Simulation summary

compound, system, theory, remark, ¹⁷O C_Q [MHz], ηQ
low-density amorphous InGaZnO4 (4.75 g/cm³), "O atom (bonded to 2 Ga and 1 Zn; 2.88 Å from the defect) at interstitial H (charge -1; as a hydroxyl; nearest metals Zn at 2.5 Å, In at 2.9 Å, Ga at 3.3 Å, Ga at 3.4 Å and Zn at 3.6 Å)", DFT (r2SCAN), "such values missed their lab check; a learned potential made the glass; it may ionize in a larger cell; metals trap two of the electrons, and in HSE06 such forms are almost never as stable as charge +1", 5.69, 0.17